Calculated properties

When polar orthorhombic (Pca21) HfO₂ with Gd on 6.25% of the cation sites and Ta on 6.25% of the cation sites (stress-free, one quasi-random Hf28Gd2Ta2O64 cell, single domain, axis 1 the long one and 3 along the polarization as counted from fluorite) is calculated with r2SCAN meta-GGA (remark: not checked against measurements), the stiffness coefficient C44 is 93 GPa, the stiffness coefficient C55 is 88 GPa and the stiffness coefficient C66 is 130 GPa.
When polar orthorhombic (Pca21) Hf₀.₅Zr₀.₅O₂ with Sc on 6.25% of the cation sites and Ta on 6.25% of the cation sites (stress-free, one quasi-random Hf14Zr14Sc2Ta2O64 cell, single domain, axis 1 the long one and 3 along the polarization as counted from fluorite) is calculated with r2SCAN meta-GGA (remark: not checked against measurements), the stiffness coefficient C44 is 90 GPa, the stiffness coefficient C55 is 86 GPa and the stiffness coefficient C66 is 127 GPa.
We ran DFT (PBEsol) on polar orthorhombic (Pca21) HfO₂ with Y on 6.25% of the cation sites and compensating vacancies on 1.56% of the O sites ((001) film at +1% biaxial strain, one quasi-random Hf30Y2O63 cell, single domain, axis 1 the long one and 3 along the polarization as counted from fluorite) (remark: not checked against measurements) and found that its stiffness coefficient C44 is 83 GPa, its stiffness coefficient C55 is 74 GPa and its stiffness coefficient C66 is 109 GPa.
We ran r2SCAN+rVV10 on polar Pca2₁ ZrO₂ with anion-site N at 3.12% and charge-compensating O vacancies at 1.56% of the O sites ((111) film at -2% biaxial strain, Zr32O61N2 cell, single domain, axis 1 the long one and 3 along the polarization as counted from fluorite) (remark: not checked against measurements) and found that its stiffness coefficient C44 is 84 GPa, its stiffness coefficient C55 is 86 GPa and its stiffness coefficient C66 is 121 GPa.
When tin-doped HfO₂ in the polar Pca2_1 phase, Sn on 25% of cation sites (stress-free, one quasi-random Hf24Sn8O64 cell, single domain, axis 1 the long one and 3 along the polarization as counted from fluorite) is calculated with r2SCAN+rVV10 (remark: not checked against measurements), the stiffness coefficient C44 is 93 GPa, the stiffness coefficient C55 is 66 GPa and the stiffness coefficient C66 is 124 GPa.
When polar o-phase ZrO₂ (Pca2_1) doped with Sc on 6.25% of cation sites, with 1.56% of the O sites vacant for charge compensation and a further 1.56% vacant uncompensated (stress-free, one quasi-random Zr30Sc2O62 cell, single domain, axis 1 the long one and 3 along the polarization as counted from fluorite) is calculated with HSE06 hybrid DFT (remark: not checked against measurements), the stiffness coefficient C44 is 81 GPa, the stiffness coefficient C55 is 74 GPa and the stiffness coefficient C66 is 107 GPa.
When polar orthorhombic (Pca21) ZrO2 ((011) film at -1% biaxial strain, single domain, axis 1 the long one and 3 along the polarization as counted from fluorite) is calculated with DFT (PBEsol) (remark: not checked against measurements), the stiffness coefficient C44 is 82 GPa, the stiffness coefficient C55 is 90 GPa and the stiffness coefficient C66 is 127 GPa.
We ran r2SCAN meta-GGA on polar orthorhombic (Pca21) Hf0.5Zr0.5O2 with Ti on 6.25% of the cation sites (stress-free, one quasi-random Hf15Zr15Ti2O64 cell, single domain, axis 1 the long one and 3 along the polarization as counted from fluorite) (remark: not checked against measurements) and found that its stiffness coefficient C44 is 87 GPa, its stiffness coefficient C55 is 74 GPa and its stiffness coefficient C66 is 121 GPa.
When polar orthorhombic (Pca21) HfO₂ with Gd on 6.25% of the cation sites and compensating vacancies on 1.56% of the O sites ((001) film at -2% biaxial strain, one quasi-random Hf30Gd2O63 cell, single domain, axis 1 the long one and 3 along the polarization as counted from fluorite) is calculated with r2SCAN+rVV10 (remark: not checked against measurements), the stiffness coefficient C44 is 95 GPa, the stiffness coefficient C55 is 96 GPa and the stiffness coefficient C66 is 140 GPa.
When polar orthorhombic (Pca21) ZrO2 with Sr on 6.25% of the cation sites and Mo on 6.25% of the cation sites (stress-free, one quasi-random Zr28Sr2Mo2O64 cell, single domain, axis 1 the long one and 3 along the polarization as counted from fluorite) is calculated with r2SCAN+rVV10 (remark: not checked against measurements), the stiffness coefficient C44 is 74 GPa, the stiffness coefficient C55 is 67 GPa and the stiffness coefficient C66 is 103 GPa.
We ran r2SCAN meta-GGA on polar o-phase HfO₂ (Pca2_1) doped with Al on 6.25% of cation sites, with 1.56% of the O sites vacant for charge compensation and a further 3.12% vacant uncompensated (stress-free, one quasi-random Hf30Al2O61 cell, single domain, axis 1 the long one and 3 along the polarization as counted from fluorite) (remark: not checked against measurements) and found that its stiffness coefficient C44 is 84 GPa, its stiffness coefficient C55 is 73 GPa and its stiffness coefficient C66 is 112 GPa.
When polar orthorhombic (Pca21) ZrO2 with In on 3.12% of the cation sites and Ta on 3.12% of the cation sites (stress-free, one quasi-random Zr30InTaO64 cell, single domain, axis 1 the long one and 3 along the polarization as counted from fluorite) is calculated with DFT (PBEsol) (remark: not checked against measurements), the stiffness coefficient C44 is 81 GPa, the stiffness coefficient C55 is 82 GPa and the stiffness coefficient C66 is 119 GPa.
When polar orthorhombic (Pca21) HfO2 with Ti on 3.12% of the cation sites (stress-free, one quasi-random Hf31TiO64 cell, single domain, axis 1 the long one and 3 along the polarization as counted from fluorite) is calculated with r2SCAN+rVV10 (remark: not checked against measurements), the stiffness coefficient C44 is 98 GPa, the stiffness coefficient C55 is 97 GPa and the stiffness coefficient C66 is 140 GPa.
We ran r2SCAN+rVV10 on HfO₂ (polar orthorhombic, Pca2_1) co-doped with Y on 12.5% and Si on 6.25% of cation sites, with charge-compensating vacancies on 3.12% of the O sublattice (stress-free, one quasi-random Hf26Y4Si2O62 cell, single domain, axis 1 the long one and 3 along the polarization as counted from fluorite) (remark: not checked against measurements; the polar phase is strongly distorted) and found that its stiffness coefficient C44 is 68 GPa, its stiffness coefficient C55 is 53 GPa and its stiffness coefficient C66 is 90 GPa.
We ran r2SCAN+rVV10 on cerium-doped ZrO₂ in the polar Pca2_1 phase, Ce on 12.5% of cation sites ((111) film at -2% biaxial strain, one quasi-random Zr28Ce4O64 cell, single domain, axis 1 the long one and 3 along the polarization as counted from fluorite) (remark: not checked against measurements) and found that its stiffness coefficient C44 is 81 GPa, its stiffness coefficient C55 is 83 GPa and its stiffness coefficient C66 is 118 GPa.
When polar orthorhombic (Pca21) ZrO2 with Ba on 3.12% of the cation sites and compensating vacancies on 1.56% of the O sites ((001) film at -2% biaxial strain, one quasi-random Zr31BaO63 cell, single domain, axis 1 the long one and 3 along the polarization as counted from fluorite) is calculated with r2SCAN meta-GGA (remark: not checked against measurements), the stiffness coefficient C44 is 87 GPa, the stiffness coefficient C55 is 89 GPa and the stiffness coefficient C66 is 127 GPa.
We ran DFT (PBEsol) on polar orthorhombic (Pca21) HfO₂ with Lu on 6.25% of the cation sites and compensating vacancies on 1.56% of the O sites (stress-free, one quasi-random Hf30Lu2O63 cell, single domain, axis 1 the long one and 3 along the polarization as counted from fluorite) (remark: not checked against measurements) and found that its stiffness coefficient C44 is 85 GPa, its stiffness coefficient C55 is 83 GPa and its stiffness coefficient C66 is 120 GPa.
We ran r2SCAN+rVV10 on Hf₀.₅Zr₀.₅O₂ (polar orthorhombic, Pca2_1) co-doped with Al on 6.25% and Si on 3.12% of cation sites, with charge-compensating vacancies on 1.56% of the O sublattice (stress-free, one quasi-random Zr15Hf14Al2SiO63 cell, single domain, axis 1 the long one and 3 along the polarization as counted from fluorite) (remark: not checked against measurements; the polar phase is strongly distorted) and found that its stiffness coefficient C44 is 74 GPa, its stiffness coefficient C55 is 33 GPa and its stiffness coefficient C66 is 85 GPa.
When polar orthorhombic (Pca21) ZrO₂ with Al on 6.25% of the cation sites and compensating vacancies on 1.56% of the O sites ((001) film at 0% biaxial strain, one quasi-random Zr30Al2O63 cell, single domain, axis 1 the long one and 3 along the polarization as counted from fluorite) is calculated with r2SCAN meta-GGA (remark: not checked against measurements), the stiffness coefficient C44 is 67 GPa, the stiffness coefficient C55 is 49 GPa and the stiffness coefficient C66 is 86 GPa.
When polar orthorhombic (Pca21) Hf0.5Zr0.5O2 with N on 1.56% of the anion sites and F on 1.56% of the anion sites (stress-free, one quasi-random Hf16Zr16O62NF cell, single domain, axis 1 the long one and 3 along the polarization as counted from fluorite) is calculated with HSE06 hybrid DFT (remark: not checked against measurements), the stiffness coefficient C44 is 93 GPa, the stiffness coefficient C55 is 87 GPa and the stiffness coefficient C66 is 127 GPa.
When polar orthorhombic (Pca21) HfO2 with Mg on 3.12% of the cation sites and compensating vacancies on 1.56% of the O sites ((111) film at -2% biaxial strain, one quasi-random Hf31MgO63 cell, single domain, axis 1 the long one and 3 along the polarization as counted from fluorite) is calculated with r2SCAN meta-GGA (remark: not checked against measurements), the stiffness coefficient C44 is 93 GPa, the stiffness coefficient C55 is 94 GPa and the stiffness coefficient C66 is 133 GPa.
We ran r2SCAN+rVV10 on polar orthorhombic (Pca21) HfO2 with La on 6.25% of the cation sites and compensating vacancies on 1.56% of the O sites ((001) film at +1% biaxial strain, one quasi-random Hf30La2O63 cell, single domain, axis 1 the long one and 3 along the polarization as counted from fluorite) (remark: not checked against measurements) and found that its stiffness coefficient C44 is 90 GPa, its stiffness coefficient C55 is 76 GPa and its stiffness coefficient C66 is 110 GPa.
When polar orthorhombic (Pca21) HfO₂ with Sc on 6.25% of the cation sites and compensating vacancies on 1.56% of the O sites ((111) film at +3% biaxial strain, one quasi-random Hf30Sc2O63 cell, single domain, axis 1 the long one and 3 along the polarization as counted from fluorite) is calculated with r2SCAN+rVV10 (remark: not checked against measurements), the stiffness coefficient C44 is 76 GPa, the stiffness coefficient C55 is 37 GPa and the stiffness coefficient C66 is 90 GPa.
When Hf₀.₅Zr₀.₅O₂ (polar orthorhombic, Pca2_1) co-doped with La on 6.25% and Sc on 6.25% of cation sites, with charge-compensating vacancies on 3.12% of the O sublattice (stress-free, one quasi-random Hf14Zr14La2Sc2O62 cell, single domain, axis 1 the long one and 3 along the polarization as counted from fluorite) is calculated with DFT (PBEsol) (remark: not checked against measurements; the polar phase is strongly distorted), the stiffness coefficient C44 is 66 GPa, the stiffness coefficient C55 is 53 GPa and the stiffness coefficient C66 is 85 GPa.
When polar orthorhombic (Pca21) ZrO₂ with Y on 6.25% of the cation sites and compensating vacancies on 1.56% of the O sites ((001) film at -2% biaxial strain, one quasi-random Zr30Y2O63 cell, single domain, axis 1 the long one and 3 along the polarization as counted from fluorite) is calculated with r2SCAN+rVV10 (remark: not checked against measurements), the stiffness coefficient C44 is 85 GPa, the stiffness coefficient C55 is 86 GPa and the stiffness coefficient C66 is 128 GPa.
We ran DFT-LDA on polar orthorhombic (Pca21) Hf₀.₅Zr₀.₅O₂ with Ca on 3.12% of the cation sites and compensating vacancies on 1.56% of the O sites ((111) film at -2% biaxial strain, one quasi-random Zr16Hf15CaO63 cell, single domain, axis 1 the long one and 3 along the polarization as counted from fluorite) (remark: not checked against measurements) and found that its stiffness coefficient C44 is 88 GPa, its stiffness coefficient C55 is 92 GPa and its stiffness coefficient C66 is 128 GPa.
When polar orthorhombic (Pca21) HfO₂ with Ca on 3.12% of the cation sites and compensating vacancies on 1.56% of the O sites (stress-free, one quasi-random Hf31CaO63 cell, single domain, axis 1 the long one and 3 along the polarization as counted from fluorite) is calculated with r2SCAN+rVV10 (remark: not checked against measurements), the stiffness coefficient C44 is 93 GPa, the stiffness coefficient C55 is 90 GPa and the stiffness coefficient C66 is 128 GPa.
We ran DFT (PBEsol) on polar orthorhombic (Pca21) Hf₀.₅Zr₀.₅O₂ with Sc on 6.25% of the cation sites and compensating vacancies on 1.56% of the O sites ((111) film at 0% biaxial strain, one quasi-random Hf15Zr15Sc2O63 cell, single domain, axis 1 the long one and 3 along the polarization as counted from fluorite) (remark: not checked against measurements) and found that its stiffness coefficient C44 is 80 GPa, its stiffness coefficient C55 is 81 GPa and its stiffness coefficient C66 is 116 GPa.
When polar orthorhombic (Pca21) HfO₂ with Ba on 3.12% of the cation sites and compensating vacancies on 1.56% of the O sites ((111) film at +2% biaxial strain, one quasi-random Hf31BaO63 cell, single domain, axis 1 the long one and 3 along the polarization as counted from fluorite) is calculated with r2SCAN meta-GGA (remark: not checked against measurements), the stiffness coefficient C44 is 84 GPa, the stiffness coefficient C55 is 60 GPa and the stiffness coefficient C66 is 102 GPa.
We ran DFT-LDA on polar orthorhombic (Pca21) ZrO₂ with Sc on 6.25% of the cation sites and compensating vacancies on 1.56% of the O sites ((111) film at -3% biaxial strain, one quasi-random Zr30Sc2O63 cell, single domain, axis 1 the long one and 3 along the polarization as counted from fluorite) (remark: not checked against measurements) and found that its stiffness coefficient C44 is 80 GPa, its stiffness coefficient C55 is 90 GPa and its stiffness coefficient C66 is 125 GPa.
We ran r2SCAN+rVV10 on polar orthorhombic (Pca21) Hf₀.₅Zr₀.₅O₂ with Mg on 3.12% of the cation sites and compensating vacancies on 1.56% of the O sites ((111) film at +1% biaxial strain, one quasi-random Zr16Hf15MgO63 cell, single domain, axis 1 the long one and 3 along the polarization as counted from fluorite) (remark: not checked against measurements) and found that its stiffness coefficient C44 is 82 GPa, its stiffness coefficient C55 is 76 GPa and its stiffness coefficient C66 is 114 GPa.
We ran r2SCAN+rVV10 on polar o-phase Hf₀.₅Zr₀.₅O₂ (Pca2_1) doped with Sc on 6.25% of cation sites, with 1.56% of the O sites vacant for charge compensation and a further 1.56% vacant uncompensated (stress-free, one quasi-random Hf15Zr15Sc2O62 cell, single domain, axis 1 the long one and 3 along the polarization as counted from fluorite) (remark: not checked against measurements) and found that its stiffness coefficient C44 is 86 GPa, its stiffness coefficient C55 is 85 GPa and its stiffness coefficient C66 is 120 GPa.